Computed values

r²SCAN gives Ti2NbSi in #86 a modulus of rigidity of 66 GPa and an elastic modulus of 173 GPa.
r²SCAN gives Ra2HCl2F in #129 a modulus of rigidity of 17 GPa and an elastic modulus of 45 GPa.
r²SCAN predicts that CoRu3 in P63/mmc has a modulus of rigidity of 155 GPa and an elastic modulus of 395 GPa.
r²SCAN gives YCoGe2 in Cmcm a modulus of rigidity of 45 GPa and an elastic modulus of 120 GPa.
r²SCAN predicts that GaIr2O6 in #136 has a modulus of rigidity of 111 GPa and an elastic modulus of 292 GPa.
r²SCAN+rVV10 predicts that Al8BiAs7 in #216 has a modulus of rigidity of 41 GPa and an elastic modulus of 104 GPa.
r²SCAN+rVV10 gives chalcopyrite-type LiPN2 a modulus of rigidity of 107 GPa and an elastic modulus of 258 GPa.
r²SCAN+U predicts that Cr2SiO4 in #70 has a modulus of rigidity of 67 GPa and an elastic modulus of 169 GPa.
r²SCAN gives VPt3 in #221 a modulus of rigidity of 116 GPa and an elastic modulus of 302 GPa.
r²SCAN predicts that K2SrBe2F8 in #166 has a modulus of rigidity of 22 GPa and an elastic modulus of 58 GPa.
r²SCAN predicts that MnAu2 in #139 has a modulus of rigidity of 33 GPa and an elastic modulus of 91 GPa.
r²SCAN predicts that Mg3MnTe4 in #121 has a modulus of rigidity of 13 GPa and an elastic modulus of 36 GPa.